* orthorhombic Hf3Zr4Sn (#25), Zr(Hf)^{0} center (site 3 of 3), 32 atoms/cell: DFT-PBE average outward displacement of the defect's nearest neighbors 0.010 Å, largest displacement of a host atom 0.014 Å
* rutile (titanium(IV) oxide), (100) surface plane, thickness t = 7.0 Å: DFT-PBE E_surf 0.7 J m⁻² [measured: TiO2 (rutile, P42/mnm): mean surface energy 2.2 J/m² (surface enthalpy)]
* rhombohedral BaCu2Ga (#166), (11-20) surface plane, thickness t = 8.7 Å: r2SCAN+D3(BJ) E_vac − E_F 3.1 eV
* monoclinic ordered SnSe1.25S0.75 (#8): HSE06@PBE calculated E_gap 1.0 eV